hydroxylated monoclinic HfO2(-111) surface (2.3 terminal OH/nm², 2.3 bridging OH/nm²), surface Hf atom (bonded to 6 O and H, and to C of the adsorbate; 1.8 Å below the adsorbate-free surface's top heavy atom) beside intact adsorbed AlMe2(OiPr), at a coverage of 0.76/nm²
functional: HSE06 ΔSCF on r²SCAN+rVV10 geometries
remark: its lab check passed, but had no case like this; its calibration, in a metal, may not carry over; less sure for a transition metal in a compound
Hf 4f7/2 binding energy (referenced to the vacuum level of the adsorbate-free surface, calibrated to one measured line): 21.41 eV